First-principles data

According to DFT-PBEsol, intermetallic TiMg (P-6m2) has a calculated band gap of 0.00 eV.
At the DFT-PBE level, PbAs2O6 (P-31m) shows a calculated minimum direct band gap of 2.377 eV.
According to DFT-PBE, intermetallic AuCuSn2 (P-6m2) has a frequency of the lowest Γ-point optical mode (negative values denote imaginary frequencies) of 44.32 cm⁻¹.
At the DFT-PBEsol level, half-Heusler MgCuBi shows a bulk modulus of 65 GPa.